dielectric-dependent r²SCAN hybrid on r²SCAN geometries run on cubic elemental silicon in Fd-3m, C substituting for Si at the 90° Shockley partial, Burgers vector 1/6⟨112⟩, line along ⟨110⟩, glide plane (111), core structure: glide set, with the single-period reconstruction, one defect per 15.4 Å of line (remark: the same calculation in r2SCAN missed its lab check) finished: segregation energy to the dislocation for charge state 0, sign chosen so that positive means attraction = 0.97 eV